Simulation summary

r²SCAN gives scandium gallium aluminum nitride (ScGa$_4$AlN$_6$) [#156] a lowest ω$_{opt}$(Γ) (< 0 if imaginary) of 68.58 cm^-1, a relative permittivity ε$_r$ (electronic contribution, averaged over directions) of 5.420, a n$_{avg}$ (long-wavelength limit, mean over directions) of 2.328 and a linear birefringence (e-ray index minus o-ray index) of -0.007. r2SCAN+D3(BJ) predicts that tantalum selenide (Ta$_2$Se) [#129] has a lowest ω$_{opt}$(Γ) (< 0 if imaginary) of 43.93 cm^-1.